Simulation summary

r2SCAN+rVV10 run on atomic O adsorbed on α-cristobalite SiO2(101) with 4.9 single silanols per nm², 0.61/nm² coverage (remark: at best metastable, as a reacted form is lower in r2SCAN+rVV10; a bond of the surface opens) finished: surface distortion energy = 3.61 eV, interaction energy of the deformed adsorbate and surface = -4.77 eV, nonlocal dispersion component of E_ads = -0.08 eV, zero-point energy change upon adsorption (ΔZPE) = 0.10 eV, highest adsorbate harmonic frequency = 968 cm⁻¹
r2SCAN+rVV10 run on RuCpEt(CO)2 adsorbed on amorphous Si2N2O with 1.7 NH2, 3.4 OH and 3.4 NH per nm², coverage 0.85 per nm², intact (remark: one small patch, and a learned potential made the glass; the surface is metastable, as it has a lower form) finished: surface distortion energy = 0.08 eV, adsorbate deformation energy = 0.02 eV, interaction energy of the deformed adsorbate and surface = -0.94 eV, nonlocal dispersion component of E_ads = -0.49 eV
r2SCAN+rVV10 run on WOCl4 adsorbed on bare NiSi(010), in the setting Pnma, whose b is the shortest axis, coverage 0.89 per nm², intact (remark: the thin slab distorts; the surface is metastable, as it has a lower form; at best metastable, as a reacted form is lower in r2SCAN+rVV10) finished: surface distortion energy = 0.43 eV, adsorbate deformation energy = 3.14 eV, interaction energy of the deformed adsorbate and surface = -7.05 eV, nonlocal dispersion component of E_ads = -0.67 eV, zero-point energy change upon adsorption (ΔZPE) = 0.01 eV, highest adsorbate harmonic frequency = 782 cm⁻¹
r2SCAN+rVV10 run on H2S/m-ZrO2(001) (clean surface), associative (non-dissociative) adsorption at 0.93 nm⁻² (remark: the surface is metastable, as it has a lower form; at best metastable, as a reacted form is lower in r2SCAN+rVV10) finished: surface distortion energy = 0.14 eV, adsorbate deformation energy = 0.02 eV, interaction energy of the deformed adsorbate and surface = -1.15 eV, nonlocal dispersion component of E_ads = -0.19 eV, zero-point energy change upon adsorption (ΔZPE) = 0.08 eV, highest adsorbate harmonic frequency = 2601 cm⁻¹
r2SCAN+rVV10 run on atomic O adsorbed on fluorinated monoclinic HfO2(-111), with 18.3 F per nm², 0.76/nm² coverage (remark: the surface is metastable, as it has a lower form; a bond of the surface opens) finished: surface distortion energy = 1.94 eV, interaction energy of the deformed adsorbate and surface = -3.59 eV, nonlocal dispersion component of E_ads = -0.06 eV, zero-point energy change upon adsorption (ΔZPE) = 0.09 eV, highest adsorbate harmonic frequency = 872 cm⁻¹
r2SCAN+rVV10 run on amorphous Si3N4 with 4.3 NH2 and 4.3 NH per nm², with adsorbed SiH3(NiPr2), associative (non-dissociative) adsorption at 0.86 nm⁻² (remark: one small patch, and a learned potential made the glass; the surface is metastable, as it has a lower form) finished: surface distortion energy = 0.02 eV, adsorbate deformation energy = 0.02 eV, interaction energy of the deformed adsorbate and surface = -0.71 eV, nonlocal dispersion component of E_ads = -0.47 eV
r2SCAN+rVV10 run on atomic Cl adsorbed on fluorinated rutile SnO2(110), with 4.7 terminal F and 4.7 bridging F per nm², 0.78/nm² coverage finished: surface distortion energy = 0.01 eV, interaction energy of the deformed adsorbate and surface = -0.27 eV, nonlocal dispersion component of E_ads = -0.11 eV, zero-point energy change upon adsorption (ΔZPE) = 0.01 eV
r2SCAN+rVV10 run on hexafluoroacetylacetone (enol) adsorbed on TiN(111), with a full layer of NH in the places of the next N, associative (non-dissociative) adsorption at 1.08 nm⁻² (remark: an idealized termination; a bond of the surface opens) finished: surface distortion energy = 3.09 eV, adsorbate deformation energy = 1.35 eV, interaction energy of the deformed adsorbate and surface = -5.48 eV, nonlocal dispersion component of E_ads = -0.44 eV
r2SCAN+rVV10 run on InMe3 adsorbed on Si(100)-(2×1), with one H on each dimer atom, associative (non-dissociative) adsorption at 0.85 nm⁻² (remark: at best metastable, as a reacted form is lower in r2SCAN+rVV10) finished: surface distortion energy = 0.02 eV, adsorbate deformation energy = 0.01 eV, interaction energy of the deformed adsorbate and surface = -0.53 eV, nonlocal dispersion component of E_ads = -0.31 eV
r2SCAN+rVV10 run on acetylacetone (enol) adsorbed on bare Ru(0001), associative (non-dissociative) adsorption at 0.99 nm⁻² finished: surface distortion energy = 0.29 eV, adsorbate deformation energy = 1.40 eV, interaction energy of the deformed adsorbate and surface = -3.83 eV, nonlocal dispersion component of E_ads = -0.82 eV
r2SCAN+rVV10 run on HBr on a GaN(0001) slab with OH on three out of four top Ga atoms and H2O on the others, associative (non-dissociative) adsorption at 0.95 nm⁻² (remark: the slab has an unscreened polarization field; the surface is metastable, as it has a lower form; at best metastable, as a reacted form is lower in r2SCAN+rVV10) finished: surface distortion energy = 0.05 eV, adsorbate deformation energy = 0.01 eV, interaction energy of the deformed adsorbate and surface = -0.31 eV, nonlocal dispersion component of E_ads = -0.12 eV, zero-point energy change upon adsorption (ΔZPE) = 0.04 eV, highest adsorbate harmonic frequency = 2407 cm⁻¹
r2SCAN+rVV10 run on SiMe3F adsorbed on bare Mo(110), associative (non-dissociative) adsorption at 0.89 nm⁻² (remark: at best metastable, as a reacted form is lower in r2SCAN+rVV10) finished: surface distortion energy = 0.04 eV, adsorbate deformation energy = 0.05 eV, interaction energy of the deformed adsorbate and surface = -0.78 eV, nonlocal dispersion component of E_ads = -0.38 eV